Computed values

## Ta₂HfC₃ (001) in Immm, orthorhombic, 4.8 Å thick film
r²SCAN results
surface energy: 4.11 J/m²

## chalcopyrite MgSiAs₂
r2SCAN+D3(BJ) results
remark: doubtful: it includes the strain energy of another functional's geometry
energy of formation: -0.41 eV per atom

## Ga3PAs2 in I-4m2, (100) surface, 7.9 Å film
PBEsol+D3 results
electron affinity: 4.13 eV

## ZrHfCd₂O₆ in R3, rhombohedral
r²SCAN results
remark: doubtful: it includes the strain energy of another functional's geometry
energy of mixing from CdZrO3 and CdHfO3 in the R3c structure: 0.508 meV/atom